Co3NiSi8 [Pmmm, No. 47] (+1.5% uniaxial deformation along [100]) was studied in DFT (PBE), where its volume equals 13.0 Å³/atom.
Within DFT (PBE), LaPd3Se4 [Pm-3n, No. 223] (-1.5% biaxial strain parallel to (110)) is found to have a volume of 22.3 Å³/atom.